Compound; Case; Functional; Remark; ε(+1/-1) − E_VBM, a-Y2O3 [eV]
interstitial-type H defect near the boundary of non-crystalline Y2O3 on non-crystalline SiO2; 1.3 Å into the amorphous SiO2 from interface 1, bonded to 1 O at charge +1, bonded to 1 Si at charge -1; r2SCAN meta-GGA; "one site in one model; includes a wider rearrangement of the stack; not converged with the cell's size; the same calculation in HSE06 missed its lab check"; 2.37